Simulation summary

Q: What does transition-state theory on ωB97M-V//r²SCAN+rVV10 give for the reaction PH2C(CH3)3(g) → PHC(CH3)3* + H* (dissociative adsorption) at neighbouring atoms of two dimers in one row (bare Si and bare Si) on 2×1-reconstructed Si(001), otherwise H-terminated (cell cross-section 2.36 nm² parallel to the surface) (remark: r2SCAN+rVV10 missed its lab check on barriers)?
A: The lg(k/s⁻¹), adsorbed state → TS, at 400 °C is 10.0, the lg(k/s⁻¹), adsorbed state → TS, at 600 °C is 10.7, the lg(k/s⁻¹), adsorbed state → TS, at 800 °C is 11.1 and the lg(k/s⁻¹), adsorbed state → TS, at 1000 °C is 11.4.

Task: estimate the DFT (r2SCAN) result for an In atom (with a share of the trapped electrons; neighbours O at 2.16, 2.22, 2.24, 2.27 and 2.36 Å; nearest metal Ga at 2.76 Å; 4.39 Å from the defect) at interstitial H (charge -1; as a hydroxyl; nearest metals Zn at 2.3 Å, Zn at 2.5 Å, In at 2.6 Å, In at 2.6 Å and Ga at 3.0 Å) in amorphous InGaZnO<sub>4</sub> cooled from the melt at 3 K/ps (remark: such values missed their lab check, which had only other elements; a learned potential made the glass; it may ionize in a larger cell; metals trap two of the electrons, and in HSE06 such forms are almost never as stable as charge +1).
Answer: C_Q (e²qQ/h) of ¹¹⁵In 128 MHz and asymmetry parameter of the nuclear quadrupole interaction 0.59

Task: estimate the B2GP-PLYP-D3(BJ)//ωB97X-D3(BJ) result for the gas-phase dissociation LaCl2(NEtMe) → LaCl(NEtMe) + Cl (remark: not checked against measurements).
Answer: bond strength (BDE, 0 K) 5.41 eV

Task: estimate the ωB97M-V//ωB97X-D3(BJ) result for gaseous Be (name: beryllium atom) (remark: not checked against measurements).
Answer: IE_ad 9.03 eV

Task: estimate the transition-state theory on rev-vdW-DF2//r²SCAN+rVV10 result for Mo(C6H6)2 adsorbed on a full inhibitor layer of acetylacetone (enol) (bound by Hacac + OH* → C5H7O2* + H2O; 3.6 per nm²), less one molecule per cell, on amorphous Al<sub>2</sub>O<sub>3</sub> surface bearing 7.2 OH groups per nm² (1.11 nm² supercell, gas pressure 10 Pa) (remark: not checked against measurements; a structure isn't fully relaxed; one patch of a glass that a learned potential made; the slab has a lower form; with estimated vibrations).
Answer: log10 θ<sub>eq</sub> of the intact molecule at 250 °C, neglecting reactions -8.6

Q: What does r²SCAN ΔSCF give for a Ga atom (with a share of the trapped electrons; neighbours O at 1.88, 1.90 and 1.99 Å; nearest metal Ga at 2.40 Å; 3.27 Å from the defect) at an O vacancy holding one H (charge -1; as H on metal; the missing O was bonded to 3 Ga; nearest metals Ga at 1.9 Å, Ga at 1.9 Å, Ga at 2.3 Å, Zn at 3.2 Å and Ga at 3.3 Å) in amorphous gallium-zinc oxide (2:1 Ga:Zn) (remark: not checked against measurements; a learned potential made the glass; metals trap two of the electrons, and in HSE06 such forms are almost never as stable as charge +1; without the cell's charged background, about 0.2 eV higher per unit of positive charge)?
A: The gallium 2p core-level binding energy minus its mean value in the film without defects is -0.61 eV.

Task: estimate the DFT (LDA) result for oxygen-deficient ferroelectric o-phase ZrO<sub>2</sub> (Pca2_1), uncompensated, O-site vacancy fraction 3.12% (zero stress, Zr<sub>32</sub>O<sub>62</sub> supercell, homogeneous switching via Pbcm with O atoms crossing the cation planes) (remark: not checked against measurements).
Answer: ferroelectric switching barrier 102.5 meV per formula unit, total energy change on polarization reversal with the dopant configuration frozen 2.5 meV per formula unit and P<sub>s</sub> = ΔP/2 along the c axis 63.6 μC/cm²

Task: estimate the r²SCAN+rVV10 result for Co cluster with 3 atoms on Ti(0001) (lowest-energy geometry found, no chemical reaction with the support) (remark: this method missed its lab check; the slab's magnetism may be an artefact; its magnetic state differs between methods).
Answer: cluster binding energy per atom vs. separated adatoms on the surface (positive = bound) 0.28 eV, energy to remove one atom from the cluster as an isolated adatom 0.38 eV and per-atom atomisation energy of the adsorbed cluster into gas-phase atoms, leaving the clean slab 4.43 eV

Q: What does r²SCAN + Landauer transport give for the Σ7 (21-30)[0001] symmetric tilt grain boundary in AlB2-type TiB2 (remark: this method missed its lab check on pure metals' clean boundaries)?
A: The AR is 2.44 fΩ m², the mean electron reflection probability is 46.0 % and the G/A (Landauer) is 0.1887 ×10¹⁵ S/m².

Task: estimate the transition-state theory on rev-vdW-DF2//r²SCAN+rVV10 result for the reaction O-[C3H9Si]* + Ta(NMe2)5 → O-Ta(NMe2)4* + [C3H9Si]NMe2 (Ta(NMe2)5 = pentakis(dimethylamido)tantalum) at a full inhibitor layer of (dimethylamino)trimethylsilane (bound by SiMe3(NMe2) + H* → SiC3H9* + C2H7N; 0.7 per nm²) on methylated a-SiO<sub>2</sub> (SiOCH model) with 2.8 Si-CH<sub>3</sub> and 1.4 OH per nm² (1.45 nm² supercell, gas pressure 10 Pa) (remark: not checked against measurements; a higher saddle may lie on the way; from a constrained structure, not a true saddle; one patch of a glass that a learned potential made; the separated products may be too high; the slab may have a lower form; with estimated vibrations).
Answer: log10 of the net rate per site in s⁻¹ at 150 °C, for this reaction in the absence of competing ones -26.4, log10 of the net rate per site in s⁻¹ at 250 °C, for this reaction in the absence of competing ones -21.8 and log10 of the net rate per site in s⁻¹ at 350 °C, for this reaction in the absence of competing ones -18.6

Q: What does DFT-PBEsol give for anatase-type TiO<sub>2</sub> with Si occupying 1 of the Ti sites in 8 formula units (stress-free, space group P-42m, the ideal anatase cell's axes a ≤ b, single domain at 0 K and fixed strain) (remark: the same calculation in r2SCAN+rVV10 missed its lab check)?
A: The ⟨ε<sub>s</sub>⟩ is 38.8, the static dielectric constant along a is 45.6, the b-axis static dielectric constant is 45.6 and the static ε<sub>r</sub> along c is 25.2.

Q: What does RPBE//rev-vdW-DF2 give for CH<sub>3</sub>NH<sub>2</sub>* → CH<sub>3</sub>* + NH<sub>2</sub>* on the N-terminated ε-TaN(10-11) surface (remark: not checked against measurements)?
A: The reaction energy E<sub>rxn</sub>, non-interacting separate adsorbates is -1.31 eV.

Task: estimate the B2GP-PLYP-D3(BJ)//ωB97X-D3(BJ) result for the gas-phase dissociative electron attachment e⁻ + BMeCl2 → BMeCl + Cl⁻ (remark: not checked against measurements).
Answer: 0 K thermochemical limit for the reaction 1.63 eV

Task: estimate the ωB97M(2)//PBE0-D3(BJ) result for the gas-phase reaction Bi(SiMe3)3 → Bi(SiMe3)2 + SiMe3 (remark: not checked against measurements).
Answer: enthalpy of bond dissociation at 298 K 243.9 kJ/mol

Q: What does r²SCAN ΔSCF give for a Ti-on-Si substitution in sinoite (disilicon dinitride oxide) (charge 0, atom: N with 2 Si at 1.71 Å and 1 Ti at 1.87 Å, 1.9 Å from the defect) (remark: such values missed their lab check)?
A: The N 1s core-level shift (CLS) referenced to the ideal bulk crystal is -0.58 eV, the initial-state N 1s binding-energy shift with respect to the pristine crystal is -0.17 eV and the final-state contribution to the N 1s core-level shift relative to the perfect crystal is -0.41 eV.

Q: What does transition-state theory on r²SCAN+rVV10 give for butanethiol adsorbed on OH-terminated 4H-SiC(0001) (one OH per surface Si atom) (0.98 nm² supercell, gas pressure 10 Pa) (remark: not checked against measurements; on the hexagonally stacked one of this polytype's two terraces)?
A: The log10 θ<sub>eq</sub> of the intact molecule at 250 °C, neglecting reactions is -8.7.

Task: estimate the ωB97M-V/SMD//B3LYP-D4 result for the wet-etch step in which aqueous NH<sub>2</sub>O⁻ breaks the Si-O bond of the SiO<sub>2</sub> cluster model Si(OSiH<sub>3</sub>)<sub>2</sub>(OH)-OSiH<sub>3</sub> (with 3 extra explicit water molecules and 1 M etchant, via an associative route) (remark: this method missed its lab check).
Answer: ΔE<sub>elec</sub> of the adduct intermediate Int3 vs. separated reactants -96.7 kJ/mol, E<sub>el</sub>(TS4, Si–O cleavage) − E<sub>el</sub>(separated reactants) -51.9 kJ/mol and electronic energy change from the isolated reactants to the product complex -80.8 kJ/mol

Q: What does RPBE//rev-vdW-DF2 give for the cleavage of surface-bound SiH into hydrogen and silicon adatoms on the Si-terminated (111) face of TiSi<sub>2</sub> in the C54 structure (remark: not checked against measurements; the surface itself rearranges)?
A: The reaction energy E<sub>rxn</sub>, non-interacting separate adsorbates is -0.07 eV.

Q: What does HSE06 + one-dimensional multiphonon theory give for a Pt-on-Ga substitution in monoclinic gallium sesquioxide (6-fold O-coordinated Ga site, mean distance 2.00 Å, total magnetic moment 0 μB for q = +1 and 1 μB for q = 0) (remark: the host also self-traps holes; such values missed their lab check badly, and real capture can be far faster)?
A: The direct nonradiative multiphonon hole capture cross section at room temperature, initial charge state 0 is 1.1e-22 cm², the direct nonradiative multiphonon hole capture cross section at T = 150 K, initial charge state 0 is 8.2e-24 cm², the direct nonradiative multiphonon hole capture cross section at T = 450 K, initial charge state 0 is 1.8e-21 cm², the hole capture coefficient C<sub>p</sub> at room temperature by direct multiphonon capture, initial charge state 0 is 6.9e-16 cm³/s and the apparent activation energy E<sub>σ</sub> for hole capture at charge 0, from the cross-section near 300 K is 0.15 eV.

Task: estimate the PBEsol ΔSCF on r²SCAN+rVV10 geometries result for a Cl atom (bonded to Al of the surface) of the adsorbed product of the step MoOCl4 → MoOCl3* + Cl* on bare Al(111) slab (surface coverage 0.91 nm⁻²) (remark: its lab check passed, but had no case like this; the product may have lower forms).
Answer: BE(Cl 2p3/2) relative to the Fermi edge with single-line experimental calibration 198.05 eV

Q: What does LAK on r²SCAN+rVV10 geometries give for 2H-WS2 (P63/mmc) with N on 2.08% of the S sites (7.7×10²⁰ cm⁻³) (bulk layered crystal, periodic array of neutral dopants, at the undoped r2SCAN+rVV10 lattice, no spin-orbit coupling) (remark: not checked against measurements; one dopant per cell can't show mixed charge states)?
A: The free-hole-to-acceptor ratio p/N<sub>A</sub> is 1.

Q: What does DFT (r2SCAN) give for H at an interstitial site in amorphous In-Ga-Zn oxide (In:Ga:Zn = 10:1:1 at. ratio) (q = +1, hydroxyl with O–Ga = 1.86 Å and O–In = 2.24 Å, next O at 1.77 Å from H) (remark: a learned potential made the glass; this method's wavenumbers just missed their lab check)?
A: The ν_O-H (harmonic) is 3105 cm-1, the O-H bond length is 0.996 angstrom and the net charge on H by Bader partitioning is 0.62 e.

Q: What does B2GP-PLYP-D3(BJ)//ωB97X-D3(BJ) give for the gas-phase dissociative ionization e⁻ + 2-C4F8 → CF3CFCFCF2 + F⁺ + 2 e⁻ (parent molecule: (E)-octafluoro-2-butene) (remark: this method's mean absolute error is over its lab check's limit)?
A: The 0 K thermochemical limit for the reaction is 22.18 eV.

Task: estimate the hybrid DFT (HSE06) result for a Mg-on-Ga substitution in Al<sub>7</sub>GaN<sub>8</sub> (Cm) (ordered alloy, chemical potentials referenced to the elemental phases) (remark: not checked against measurements).
Answer: formation energy for E<sub>F</sub> in the middle of the band gap 0.08 eV, equilibrium charge state for a mid-gap Fermi level -1 e, formation energy at the VBM for charge state 0 2.05 eV and formation energy at the VBM for charge state -1 2.69 eV

Task: estimate the PBE0-D3(BJ)//ωB97X-D3(BJ) result for the protolytic cleavage of a ligand from Al(CH<sub>3</sub>)<sub>3</sub> by (CH<sub>3</sub>)<sub>3</sub>CNH<sub>2</sub> yielding Al((CH<sub>3</sub>)<sub>3</sub>CNH)(CH<sub>3</sub>)<sub>2</sub> and CH<sub>4</sub> in the gas phase (remark: the same calculation in ωB97M-V missed its lab check on activation energies).
Answer: activation enthalpy at 298 K relative to the separated reactants on the singlet surface 0.7 kJ/mol

Q: What does HSE06+D3(BJ)//r²SCAN+rVV10 give for Ti_4 cluster supported on a WSe<sub>2</sub> monolayer (lowest-energy geometry found, no chemical reaction with the support) (remark: the same calculation in r2SCAN+rVV10 missed its lab check)?
A: The cluster binding energy per atom vs. separated adatoms on the surface (positive = bound) is 1.03 eV, the per-atom atomisation energy of the adsorbed cluster into gas-phase atoms, leaving the clean slab is 2.57 eV and the E_2 + E_2 − E<sub>N</sub> (adsorbed clusters, N the total number of atoms) is 2.34 eV.

Task: estimate the optB88-vdW//rev-vdW-DF2 result for Al(CH<sub>3</sub>)<sub>2</sub>Br adsorbed on the Mo(321) surface (remark: the same calculation in rev-vdW-DF2 missed its lab check; some starts fell apart, so it may be short-lived).
Answer: adsorption energy ΔE<sub>ads</sub> (exothermic negative) -2.79 eV and formation energy taking Al(s), HBr(g), CH<sub>4</sub>(g) and H<sub>2</sub>(g) as the reference states -2.85 eV

Task: estimate the r²SCAN+rVV10 result for W(NtBu)2(NMe2)2 adsorbed on Ru(0001), with a quarter layer of O in hcp hollows (2×2) (molecular adsorption, coverage 0.57 nm⁻²) (remark: not checked against measurements).
Answer: adsorbate binding energy E<sub>b</sub> (more negative = stronger binding) -3.25 eV

Task: estimate the hybrid DFT (HSE06) result for Rh<sub>5</sub>Zr<sub>3</sub> (Cmcm) (r2SCAN-relaxed structure, b < c < a).
Answer: Fermi velocity averaged over the Fermi surface 4.97 ×10⁵ m/s

Task: estimate the harmonic transition-state theory on r²SCAN+rVV10//rev-vdW-DF2 result for the reaction Al(N(CH3)2)(iPr-amd)* → Al(N(CH3)2)* + iPr-amd* on Al/Co-terminated CoAl(110) (iPr-amd: N,N'-diisopropylacetamidinate) (remark: the same calculation in rev-vdW-DF2 missed its lab check on barriers; the program warned about an electronic state; the slab's lower magnetic state isn't used).
Answer: lg(k<sub>fwd</sub>/s⁻¹) at 200 °C 2.8, lg(k<sub>fwd</sub>/s⁻¹) at 300 °C 4.5, lg(k<sub>fwd</sub>/s⁻¹) at 400 °C 5.7 and log10 of the reverse rate constant in s⁻¹ at 300 °C, per site at unit coverages 6.5

Q: What does PBEsol ΔSCF on r²SCAN+rVV10 geometries give for a Ru atom (bonded to 5 C, and to 2 N and 2 Al of the surface) of intact adsorbed RuCp2 on bare, unpassivated (10-10) AlN (surface coverage 1.08 nm⁻²) (remark: its lab check passed, but had no case like this; partly dissociated, with a bond stretched by over 18%; its calibration, in a metal, may not carry over; less sure for a transition metal in a compound)?
A: The BE(Ru 3d5/2) relative to E<sub>vac</sub> of the surface prior to adsorption (single-line experimental calibration) is 285.96 eV.

Q: What does PBE0-D3(BJ)//ωB97X-D3(BJ) give for dissociative electron attachment to gas-phase SiFBr<sub>2</sub>I yielding SiBr<sub>2</sub>I⁻ + F (remark: not checked against measurements)?
A: The 0 K thermochemical limit for the reaction is 2.99 eV.